How well do first-principles methods describe O2-LiCoO2?

Lattice constant c
- calculated, DFT-PBEsol: 9.381 Å
- experiment: 9.52 Å (O2)

Lattice constant a
- calculated, DFT-PBEsol: 2.801 Å
- experiment: 2.806 Å (O2)